Compound, Space group, Case, Theory, Remark, Result
an isolated pair of neutral C and Rh atoms, -, "lowest electronic state found, relative to the separate atoms", scalar-relativistic ωB97M-V, not checked against measurements, interaction energy ΔE_int at 0.15 Å 8896.6 eV; interaction energy ΔE_int at 0.2 Å 5250.7 eV; interaction energy ΔE_int at 0.25 Å 3321.0 eV; interaction energy ΔE_int at 0.3 Å 2175.6 eV; interaction energy ΔE_int at 0.35 Å 1475.7 eV; interaction energy ΔE_int at 0.4 Å 1036.4 eV
V_O in TiN(001)/a-Ta2O5/TiN(001) with 5.2 additional O/nm², -, "in the a-Ta2O5 dielectric, 10.5 Å from the terminating plane of the electrode at interface 1, first shell of 2 Ta, density per area 8.6×10¹³ cm⁻²", HSE06, one site in one model; a lone defect's would differ; not checked against measurements, "E_form (EF = electrode Fermi level, μ referenced to molecular O2) 4.09 eV; energy change for transferring the O from this site into the electrode in place of an inner N, which shifts towards or into the interface (negative when favourable) 4.32 eV; ΔE_scav for O from this site into a N vacancy already present in the electrode (< 0 favourable) -0.18 eV; ΔE for O transfer from this site to the nearest interface (negative = exothermic) 3.01 eV"
"MgCp2 adsorbed on TiN(111), with a full layer of O in the places of the next N, and H on one O in three", -, "molecular adsorption, coverage 1.08 nm⁻²", r2SCAN+rVV10, an idealized termination, shortest nonbonded H···Ti distance between adsorbate H and surface Ti 3.11 angstrom; largest Mg-C bond length change upon adsorption 0.030 angstrom
clean (0001) facet of Ru, -, "RuO4 adsorbed on a full inhibitor layer of C6H6 (bound by C6H6 → C6H6*; 2.5 per nm²), less one molecule per cell,, at a gas pressure of 10 Pa, in a 1.57 nm² simulation cell", transition-state theory on optB88-vdW//r2SCAN+rVV10, not checked against measurements; with estimated vibrations, "log10(equilibrium coverage) of the molecularly adsorbed species at 250 °C, as a fraction of sites and with reactions neglected 0.0"
reaction SiH3I* → SiH2I* + H* on Si-terminated ZrSi2(021) (axes c < a < b), -, -, harmonic transition-state theory on optB88-vdW//rev-vdW-DF2, the same calculation in rev-vdW-DF2 missed its lab check on barriers, base-10 logarithm of the forward reaction rate constant in s⁻¹ at 200 °C 10.6; base-10 logarithm of the forward reaction rate constant in s⁻¹ at 300 °C 11.0; base-10 logarithm of the forward reaction rate constant in s⁻¹ at 400 °C 11.3; log10 of the backward rate constant in site⁻¹ s⁻¹ at 300 °C and unit coverages 0.8; common logarithm of the reaction probability per molecule striking the surface from the gas at 300 °C -0.6
amorphous organosilica (SiCOH) with a quarter of its siloxane linkages replaced by Si-CH2-Si (represented by Si32C16O48H32), -, "one NH3 molecule, single-cell bottleneck, center-to-nearest-atom distance 1.67 Å in the pristine glass, closest approach 2.08 Å between H and O, evaluated at the transition state", r2SCAN+rVV10, the glass is a bond-switching model, atoms-in-molecules (AIM) net molecular charge 0.01 e; maximum bond length in the molecule 1.022 angstrom; maximum atomic displacement of the glass 0.55 angstrom; host strain energy 0.16 eV
Si-site-doped SiGe (F-43m) with 7.3×10²⁰ In atoms per cm³ (3.12% of that sublattice), -, "ordered alloy phase, periodic dopants in the neutral charge state, undoped r2SCAN lattice vectors, spin-orbit effects omitted", r2SCAN, not checked against measurements, p/NA 1
"thermal ALD of Mo3Si on Si-terminated Mo3Si(110) from Mo(C6H6)2, then Si3H8", -, "doses: 10 Pa for 2 s then 100 Pa for 10 s, with 5 s purges", a mean-field microkinetic model on optB88-vdW//rev-vdW-DF2 (worse than guessing on published processes), "this model missed its lab check; the model has no sink for the precursor's carbon, so any that stays limits growth; no growth of Mo3Si, with solid SiC favoured; that may be false, as this functional puts deposition too far uphill; the lack of growth may be false, as a ligand can't leave in the model", net growth per cycle (GPC) of Mo at 100 °C 0.00 atoms/nm²; net growth per cycle (GPC) of Si at 100 °C 0.00 atoms/nm²; net growth per cycle (GPC) of Mo at 200 °C 0.00 atoms/nm²; net growth per cycle (GPC) of Si at 200 °C 0.00 atoms/nm²
gaseous tetraisopropoxohafnium (Hf(OiPr)4), -, "Hf atom (bonded to 4 O), molecule in vacuo", RPBE ΔSCF on r2SCAN+rVV10 geometries, "its lab check passed, but lacked some of these elements; its calibration, in a metal, may not carry over; less sure for a transition metal in a compound", Hf 4f7/2 photoelectron peak position on a vacuum-referenced binding-energy scale calibrated with one experimental line 20.92 eV
hydroxylated monoclinic HfO2(-111) with 2.3 terminal and 2.3 bridging OH/nm², -, "reaction O-H* + HfCp2Cl2 → O-Hf(C5H5)2Cl* + HCl (first ligand exchange), A = 1.31 nm² per surface cell", HSE06-D3(BJ)//r2SCAN+rVV10, not checked against measurements; the reference surface relaxed to a lower form; the surface rearranged as it relaxed, "reaction energy ΔE, separated reactants → separated products -0.86 eV; reaction energy at the most stable site found, from separated reactants to separated products -1.01 eV"
dissociation of adsorbed SiH4 into adsorbed SiH3 and H on N(CH3)2-precovered Mo(110) (4.5 N(CH3)2 per nm²), -, in-plane cell area 1.12 nm², harmonic transition-state theory on optB88-vdW//rev-vdW-DF2, "the same calculation in rev-vdW-DF2 missed its lab check on clean surfaces' barriers; the layer rearranges into a higher form than its reference, and a lower one may exist; an adsorbed state may be short-lived; it may split as it lands", base-10 logarithm of the forward reaction rate constant in s⁻¹ at 200 °C 12.1; base-10 logarithm of the forward reaction rate constant in s⁻¹ at 300 °C 12.3; base-10 logarithm of the forward reaction rate constant in s⁻¹ at 400 °C 12.5
"Hf0.5Zr0.5O2 in the polar orthorhombic Pca2_1 structure with Al replacing 12.5% and Ge replacing 6.25% of the cations, charge-balanced by vacancies on 3.12% of the O sites", -, "unstressed, one Hf13Zr13Al4Ge2O62 special quasi-random structure, single-domain, long axis labelled 1, positive 3 along the polarization relative to the fluorite parent phase", PBEsol, not checked against measurements; the polar phase is strongly distorted, e33 -1.60 C m⁻²; e31 -1.68 C m⁻²; e32 -1.27 C m⁻²; e15 -0.26 C m⁻²; e24 0.29 C m⁻²
zinc-blende GeSi, F-43m, "C atom occupying a Ge lattice site, ordered cell, neutral defect", r2SCAN + T-matrix and Boltzmann transport, "this method missed its lab check; the real, disordered material conducts heat much less well", 300 K lattice thermal conductivity at a defect density of 1E17 cm-3 128 W/(m K); κL at room temperature with 1 × 10¹⁸ defects/cm³ 126 W/(m K); lattice thermal conductivity (LTC) with 1 × 10^19 defects/cm^3 at room temperature 116 W/(m K); lattice heat conductivity for 1 × 10²⁰ defects per cubic centimetre at room temperature 74.3 W/(m K); κL at room temperature with 1 × 10²¹ defects/cm³ 28.9 W/(m K)
P + Cd system (two neutral atoms in free space), -, "unrestricted formalism, lowest electronic state obtained", scalar-relativistic r2SCAN, -, ⟨S²⟩(R = 2 Å) 0.76; ⟨S²⟩(R = 2.2 Å) 3.76; ⟨S²⟩(R = 2.4 Å) 3.76; ⟨S²⟩(R = 2.6 Å) 3.77
adsorbate-free CoSi2(111) cut to expose an intact Si-Co-Si sandwich layer, -, "surface Si atom (bonded to H, 3 Co and 3 Si; 0.1 Å below the adsorbate-free surface's top heavy atom) beside reacted SiH3(NiPr2) (split into C6H16NSi (on Co and Si) and H (on Co and Si)), surface coverage 0.91 nm⁻²", r2SCAN ΔSCF on r2SCAN+rVV10 geometries, "its lab check passed, but had no case like this; other products may be lower", silicon 2p3/2 electron binding energy below the Fermi level after calibration against a single experimental peak 99.10 eV; XPS chemical shift of Si 2p3/2 from the substrate component -0.29 eV; initial-state Si 2p3/2 chemical shift referenced to the substrate signal -0.15 eV; final-state term of ΔEB(Si 2p3/2) relative to the substrate peak -0.14 eV
"S at the Rh/SiO2 coincidence phase boundary, (111) plane of Rh against the O-terminated (0001) plane of α-quartz SiO2", -, "1 solute per 0.81 nm², 13:4 surface unit cell match, twist angle 13.9°, SiO2 strain -1.5% and -1.5%", r2SCAN, "not checked against measurements; an idealized interface, with no sites tried inside the SiO2", segregation energy at the preferred site with respect to the substitutional position in bulk Rh (negative = exothermic) -1.95 eV
gas-phase dissociative electron attachment e⁻ + InMe(PH3) → In(PH3) + CH3⁻, -, -, PBE0-D3(BJ)//ωB97X-D3(BJ), not checked against measurements, thermodynamic threshold energy at 0 K 2.22 eV
surface step Si2H6* + F* ⟶ SiH3SiH2* + HF* on tetragonal WSi2(112) terminated by Si, -, -, harmonic transition-state theory on optB88-vdW//rev-vdW-DF2, the same calculation in rev-vdW-DF2 missed its lab check on barriers, "log₁₀(k1/s⁻¹), forward step, per site with θ = 1 for each adsorbed reactant, T = 200 °C -8.6; log₁₀(k1/s⁻¹), forward step, per site with θ = 1 for each adsorbed reactant, T = 300 °C -5.0; log₁₀(k1/s⁻¹), forward step, per site with θ = 1 for each adsorbed reactant, T = 400 °C -2.5; log10 of the backward rate constant in site⁻¹ s⁻¹ at 300 °C and unit coverages 2.7"
aqueous cleavage of the Hf-O bond of Hf(OH)3-OTi(OH)3 (a cluster model of doped or mixed HfO2) by F⁻, -, "3 additional explicit H₂O, etchant at 1 mol L⁻¹, path starting with binding of the new group at the metal center", ωB97M-V/SMD//B3LYP-D4, "this method missed its lab check; includes the metal's uptake of water; the metal may hold too few waters; forms with a further bridge, which can be much lower, were left out", "ΔE_elec of the reactant complex vs. separated reactants -141.2 kJ/mol; Eel(TS1, Hf-F formation) − Eel(separated reactants) -99.1 kJ/mol; ΔEel(INT1, bond intact, new non-aqua ligand on the metal) vs. separated reactants -169.3 kJ/mol; ΔE(TS2, H transfer) relative to separated reactants -114.8 kJ/mol; electronic energy of the second reaction intermediate referenced to the free reactants (before bond cleavage, metal bearing a new non-water ligand) -153.0 kJ/mol; electronic energy ΔE of the third TS (rupture of the Hf–O bond) measured from the isolated reactants -101.4 kJ/mol"
Si(100)-(2×1) with one NH2 and one H on each dimer (NH2 all on the same side of the row) and adsorbed Si2Cl6, -, "molecular adsorption, coverage 0.85 nm⁻²", r2SCAN+rVV10, not checked against measurements, "energy of adsorption, negative when adsorption is favorable -0.64 eV"
gaseous ZrF2Cl⁺, -, "singlet, cation of: chlorodifluorozirconium", ωB97X-D3(BJ), -, center–ligand internuclear distance R(Zr–F) 1.841 angstrom; Zr-Cl internuclear distance 2.254 angstrom; angle subtended at Zr by Cl and F 111 °; angle F-Zr-F 111 °
wurtzite AlN, P63mc, "interstitial Fe, neutral, 2 unpaired electrons, 1e20 defects/cm³", HSE06 (partly with r2SCAN force constants) + T-matrix and Boltzmann transport, the same calculation in r2SCAN missed its lab check; leaves out scattering by the defect's spin or reorientation, ⟨τph-def⁻¹⟩ at 2 THz 1.0 ns⁻¹; ⟨τph-def⁻¹⟩ at 3 THz 9.8 ns⁻¹; ⟨τph-def⁻¹⟩ at 4 THz 170 ns⁻¹; ⟨τph-def⁻¹⟩ at 6 THz 160 ns⁻¹; ⟨τph-def⁻¹⟩ at 8 THz 120 ns⁻¹; ⟨τph-def⁻¹⟩ at 12 THz 94 ns⁻¹
GaN, P63mc, "O on N's site at the threading screw (c-type) dislocation, Burgers vector [0001], line along [0001], lowest core structure found, one defect per 10.4 Å of line", r2SCAN, -, "nearest-neighbor distance of O in bulk, q = +1 2.03 angstrom; Löwdin partial charge of O in the bulk for the +1 charge state -0.66 e"
polar dissociation of an isolated Al(GeH3)Cl2 molecule to Al(GeH3)Cl⁺ and Cl⁻ by electron impact, -, -, B2GP-PLYP-D3(BJ)//ωB97X-D3(BJ), not checked against measurements, thermodynamic threshold energy at 0 K 8.16 eV
clean (111) facet of Cu2O, -, "ordered monolayer of the thiol C6HF5S (R-SH → RS* + H*, R = pentafluorophenyl, H* on a surface anion)", r2SCAN+rVV10 on rev-vdW-DF2 geometries, "not checked against measurements; a non-stoichiometric surface may be more stable; a small difference, which magnifies errors; at one density or more, the molecules pull a cation off the surface, and may etch it; at one density or more, includes a rearrangement of the surface", reaction energy per additional molecule as coverage goes from 2.15 to 3.23 nm⁻² (negative if favourable) -2.2 eV
Al5W, P6322, "randomly distributed substitutional Al on W sites, c = 6.2/100 per lattice site, or 38% relative to W sites only", PBEsol, -, "atomic RMSD from ideal lattice sites 0.06 angstrom; largest principal strain against the perfect crystal at equal volume (in any cell, uncertain by up to 2 points) 1.7 %"
the reaction MoO(NH)Cl4* + H* → MoO(NH)Cl3* + HCl* on Mo/N-terminated β-Mo2N(001), -, -, RPBE//rev-vdW-DF2, this method puts whole depositions too far uphill, reaction energy with each species adsorbed separately -1.15 eV
Ir, Fm-3m, Co substituting for Ir at an intrinsic stacking fault (ISF) on (111), r2SCAN, this method missed its lab check, "change in fault energy per 1% of sites, estimated for a dilute random solid solution -12.3 mJ/m²"
low-density non-crystalline InGaZnO4 (mass density 4.75 g/cm³), -, "O atom (bonded to 1 Ga and 2 Zn at 1.84 to 2.00 Å), pristine, quenched model 8", LAK on r2SCAN geometries, such values missed their lab check; a learned potential made the glass, oxygen-17 quadrupolar coupling C_Q 4.53 MHz
SiTa2, I4/mcm, "(100)-oriented single crystal, current direction [001], completely diffuse boundary scattering at the surfaces", r2SCAN + a Boltzmann size-effect model, not checked against measurements; its bulk resistivity comes from a calculation that missed its lab check, "line resistivity at 295 K (5 nm CD, aspect ratio 1) 45.7 μΩ·cm; line resistivity at 295 K (10 nm CD, aspect ratio 1) 37.2 μΩ·cm; line resistivity at 295 K (20 nm CD, aspect ratio 1) 32.6 μΩ·cm"
AlAs4In3, P-43m, "Ni at an interstitial site, ordered alloy", r2SCAN+rVV10, -, "Q_Bader(Ni), q = +1 0.09 e; Q_Bader(Ni), q = 0 -0.16 e"
4H-CSi, -, "complex formed by a C-site vacancy and a B atom occupying a Si lattice site, at the hexagonal C site and the quasi-cubic Si site, total magnetic moment 0 μB (charge +1) and 1 μB (charge 0), metastable state of charge +1", r2SCAN, -, "generalized coordinate change ΔQ, charge states +1/0 1.44 amu^½ Å; maximum atomic displacement between charge states +1 and 0 0.16 angstrom"